Y5S6 in C2/m was studied in PET-OMat-S (machine-learned potential), where its bulk modulus B0 equals 70 GPa.

Within HSE06 hybrid DFT, silica in P21/c, monoclinic (-2.25% biaxial strain in the (100) plane, other dimensions held) is found to have a calculated band gap of 7.49 eV. Experiment gives unstrained SiO2 (amorphous, fused silica) a band gap of 9.0 eV (298 K).

phosphorus trifluoride in P63, hexagonal (at 2 GPa) was studied in r²SCAN+D3(BJ) (remark: doubtful), where its CBM effective mass equals 1.77 m₀.

Pd6IrPt in P4/mmm, tetragonal was studied in TM, where its electronic density of states near the Fermi level (within about 0.2 eV) equals 1.685 states/eV per atom.